## cubic Zn2PtRh (Fm-3m)
r²SCAN results
volume: 13.6 Å³/atom